Computed values

gas-phase electron-impact dissociative ionization CH₂SH + e⁻ → SH⁺ + CH₂ + 2e⁻, parent molecule: sulfanylmethyl radical by r²SCAN-D4//ωB97X-D3(BJ) (remark: not checked against measurements) → 0 K thermochemical threshold energy 14.11 eV
dissociative electron capture by gaseous FeH(CO)₄ to form the FeH(CO)₃⁻ anion and neutral CO by PBE0-D3(BJ)//ωB97X-D3(BJ) (remark: not checked against measurements; the double hybrid and the other functionals disagree; a ground state's spin is unsure) → 0 K thermochemical threshold energy -0.32 eV
the gas-phase dissociative electron attachment e⁻ + SnMeBr3 → SnBr3⁻ + CH3 by r²SCAN-D4//ωB97X-D3(BJ) (remark: not checked against measurements) → 0 K thermochemical threshold energy -1.43 eV
reaction Al₂Cl₆(g) + e⁻ → AlCl₃⁺(g) + AlCl₃⁻(g) + e⁻ by ωB97M-V//ωB97X-D3(BJ) (remark: not checked against measurements) → 0 K thermochemical threshold energy 11.49 eV